α-cristobalite SiO<sub>2</sub>(101) with a single-silanol surface concentration of 4.9 × 10¹⁴ cm⁻², reaction O-Pd(acac)* + HCOOH → O-Pd(O2CH)* + Hacac (co-reactant's ligand exchange; following O-H* + Pd(acac)2 → O-Pd(acac)* + Hacac; the grafted Pd is bonded to one O and one OH of the surface), simulation cell of area 1.63 nm² / transition-state theory on rev-vdW-DF2//r2SCAN+rVV10 (remark: r2SCAN+rVV10 missed its lab check on barriers; the products lie above the transition state) / log10 of the rate of crossing the barrier in s⁻¹ (from the gas at 1 Torr, per free site, 100 °C): -4.6 / log10 of the rate of crossing the barrier in s⁻¹ (from the gas at 1 Torr, per free site, 200 °C): -3.4 / log10 of the rate of crossing the barrier in s⁻¹ (from the gas at 1 Torr, per free site, 300 °C): -2.6 / log10 of the rate of crossing the barrier in s⁻¹ (from the gas at 1 Torr, per free site, 400 °C): -2.1 / log10 of the rate constant of crossing the barrier in s⁻¹ (from the adsorbed state, 100 °C): -3.3 / log10 of the rate constant of crossing the barrier in s⁻¹ (from the adsorbed state, 200 °C): 0.1
clean Si(111)-(2×2) adatom–rest-atom surface, etch step CH2F2(g) → CH2F (on 1 Si) + F (on 1 Si) (CH2F2 breaking its C-F bond), cell area 1.54 nm² / transition-state theory on HSE06-D3(BJ)//r2SCAN+rVV10 (remark: not checked against measurements) / log10 of the rate of crossing the barrier in s⁻¹ (from the gas at 1 Torr, per free site, 25 °C): -8.0 / log10 of the rate of crossing the barrier in s⁻¹ (from the gas at 1 Torr, per free site, 250 °C): -3.8 / log10 of the rate of crossing the barrier in s⁻¹ (from the gas at 1 Torr, per free site, 600 °C): -1.3 / log10 of the rate constant of crossing the barrier in s⁻¹ (from the adsorbed state, 25 °C): -1.9 / log10 of the rate constant of crossing the barrier in s⁻¹ (from the adsorbed state, 250 °C): 3.8 / log10 of the rate constant of crossing the barrier in s⁻¹ (from the adsorbed state, 600 °C): 6.9
H-saturated Ge(100)-(2×1) dimer surface, one H per dimer atom, reaction Ge-H* + SiCl4 → Ge-Cl* + SiHCl3 (ligand's swap with surface hydrogen), surface supercell of 1.28 nm² / transition-state theory on r2SCAN+rVV10 (remark: not checked against measurements) / log10 of the rate of crossing the barrier in s⁻¹ (from the gas at 1 Torr, per free site, 100 °C): -15.2 / log10 of the rate of crossing the barrier in s⁻¹ (from the gas at 1 Torr, per free site, 200 °C): -11.6 / log10 of the rate of crossing the barrier in s⁻¹ (from the gas at 1 Torr, per free site, 300 °C): -9.3 / log10 of the rate of crossing the barrier in s⁻¹ (from the gas at 1 Torr, per free site, 400 °C): -7.7 / log10 of the rate constant of crossing the barrier in s⁻¹ (from the adsorbed state, 100 °C): -8.0 / log10 of the rate constant of crossing the barrier in s⁻¹ (from the adsorbed state, 200 °C): -3.7